We ran r²SCAN on orthorhombic Tm3Cu4Si4 (Immm, #71) and found that its theoretical density is 8.20 g/cm^3, its signed distance to the hull of all other phases (positive above) is -10 meV atom⁻¹ and its electronic DOS g(E_F) is 0.20 per eV per atom.
When tetragonal Pb5Te4Se (I4/mmm, #139) is calculated with r2SCAN+rVV10, the theoretical density is 8.13 g/cm^3, the signed distance to the hull of all other phases (positive above) is 15 meV atom⁻¹ and the cohesive energy E_c is 3.33 eV/atom.
We ran r2SCAN+rVV10 on WP2 (Cmc21) (no spin) and found that its theoretical density is 9.26 g/cm^3, its cohesive energy E_c is 5.59 eV/atom and its electronic DOS g(E_F) is 0.176 per eV per atom. In the lab, WP2 (MoP2 type, Cmc21) shows a density of 9.17 g/cm³.
When ilmenite-type zinc tin trioxide is calculated with r²SCAN, the theoretical density is 6.75 g/cm^3, the signed distance to the hull of all other phases (positive above) is 54 meV atom⁻¹ and the cohesive energy E_c is 4.34 eV/atom.
We ran r2SCAN+rVV10 on orthorhombic La4IrSe3 (Cmmm, #65) and found that its theoretical density is 7.23 g/cm^3, its signed distance to the hull of all other phases (positive above) is 21 meV atom⁻¹, its cohesive energy E_c is 5.96 eV/atom and its electronic DOS g(E_F) is 0.77 per eV per atom.
When monoclinic Cu24Ti3IrMo4Se32 (Cm, #8) is calculated with r²SCAN, the theoretical density is 5.58 g/cm^3, the signed distance to the hull of all other phases (positive above) is 28 meV atom⁻¹, the cohesive energy E_c is 3.87 eV/atom and the electronic DOS g(E_F) is 0.21 per eV per atom.
We ran r²SCAN on Ba8Ta7TcO16N8 (P4mm) and found that its theoretical density is 8.30 g/cm^3, its signed distance to the hull of all other phases (positive above) is 71 meV atom⁻¹ and its cohesive energy E_c is 6.55 eV/atom.
We ran r²SCAN on trigonal Mn5Ge (P-3m1, #164) and found that its theoretical density is 6.54 g/cm^3, its signed distance to the hull of all other phases (positive above) is 62 meV atom⁻¹, its cohesive energy E_c is 3.39 eV/atom and its electronic DOS g(E_F) is 0.60 per eV per atom.
We ran r2SCAN+rVV10 on orthorhombic holmium manganite (Pnma, #62) and found that its theoretical density is 8.05 g/cm^3 and its signed distance to the hull of all other phases (positive above) is -38 meV atom⁻¹.
We ran r²SCAN on orthorhombic Ag2PbGeS4 (Ama2, #40) and found that its theoretical density is 5.68 g/cm^3, its signed distance to the hull of all other phases (positive above) is -1 meV atom⁻¹ and its cohesive energy E_c is 3.44 eV/atom.
When Ni4Nb2O9 (Pbcn) is calculated with r2SCAN+U, the theoretical density is 5.90 g/cm^3 and the signed distance to the hull of all other phases (positive above) is 12 meV atom⁻¹.
When Na3SF (Pnma) is calculated with r2SCAN+rVV10, the theoretical density is 2.35 g/cm^3, the signed distance to the hull of all other phases (positive above) is 33 meV atom⁻¹ and the cohesive energy E_c is 3.39 eV/atom.
We ran r²SCAN on Ti4GaN2 (P63/mmc) and found that its theoretical density is 5.41 g/cm^3, its signed distance to the hull of all other phases (positive above) is 36 meV atom⁻¹, its cohesive energy E_c is 5.82 eV/atom and its electronic DOS g(E_F) is 0.74 per eV per atom.
When HfTe3 (Cmcm) is calculated with r2SCAN+rVV10, the theoretical density is 8.29 g/cm^3, the signed distance to the hull of all other phases (positive above) is 239 meV atom⁻¹, the cohesive energy E_c is 4.05 eV/atom and the electronic DOS g(E_F) is 0.26 per eV per atom.
We ran GGA-PBEsol on tetragonal HgCd3Te4 (P-4m2, #115) and found that its theoretical density is 6.36 g/cm^3 and its signed distance to the hull of all other phases (positive above) is 3 meV atom⁻¹.
We ran r2SCAN+rVV10 on Mo32OS63 (P3m1) and found that its theoretical density is 4.91 g/cm^3, its signed distance to the hull of all other phases (positive above) is 5 meV atom⁻¹ and its cohesive energy E_c is 5.05 eV/atom.
We ran r²SCAN on tetragonal BaMn2P2 (I4/mmm, #139) and found that its theoretical density is 4.82 g/cm^3, its signed distance to the hull of all other phases (positive above) is -225 meV atom⁻¹ and its cohesive energy E_c is 4.10 eV/atom.
We ran r²SCAN on tetragonal AgCuCdSiS4 (I-4, #82) and found that its theoretical density is 4.45 g/cm^3, its signed distance to the hull of all other phases (positive above) is 11 meV atom⁻¹ and its cohesive energy E_c is 3.63 eV/atom.
When rhombohedral ZnSn(BO3)2 (R-3, #148) is calculated with r²SCAN, the theoretical density is 5.20 g/cm^3, the signed distance to the hull of all other phases (positive above) is 12 meV atom⁻¹ and the cohesive energy E_c is 5.61 eV/atom.
We ran r²SCAN on orthorhombic molybdenum ferrite (Imma, #74) and found that its theoretical density is 5.82 g/cm^3, its signed distance to the hull of all other phases (positive above) is 121 meV atom⁻¹ and its cohesive energy E_c is 5.36 eV/atom.
When rutile molybdenum(IV) oxide is calculated with r2SCAN+U, the theoretical density is 6.13 g/cm^3, the signed distance to the hull of all other phases (positive above) is -93 meV atom⁻¹ and the electronic DOS g(E_F) is 0.10 per eV per atom. In the lab, MoO2 (rutile-type) shows a density of 6.47 g/cm³.
We ran LDA on rhombohedral CaZrN2 (R-3m, #166) and found that its theoretical density is 5.22 g/cm^3 and its signed distance to the hull of all other phases (positive above) is -128 meV atom⁻¹.
When Sr2V5O9 (P4/mmm) is calculated with GGA-PBEsol, the theoretical density is 5.63 g/cm^3, the signed distance to the hull of all other phases (positive above) is -28 meV atom⁻¹ and the electronic DOS g(E_F) is 0.28 per eV per atom.
We ran r²SCAN on Fe5Co (Cmmm) and found that its theoretical density is 8.11 g/cm^3, its signed distance to the hull of all other phases (positive above) is 5 meV atom⁻¹, its cohesive energy E_c is 4.76 eV/atom and its electronic DOS g(E_F) is 0.54 per eV per atom.